Computed values

Task: estimate the DFT (LDA) result for a bilayer of MoSSe (Se-Mo-S from the bottom) on MoSe2 sliding from AbA BaB to AbA CbC stacking (stacking order: bottom → top, anions: uppercase, in-plane lattices: strained to match) (remark: not checked against measurements).
Answer: peak shear stress between the layers on leaving the AbA BaB registry 875 MPa

Q: What does DFT (LDA) give for a bilayer of MoSSe (S-Mo-Se from the bottom) sliding from AbA BaB to AbA CbC stacking (sites lettered from the bottom, anions in capitals) (remark: not checked against measurements)?
A: The peak shear stress between the layers on leaving the AbA BaB registry is 800 MPa.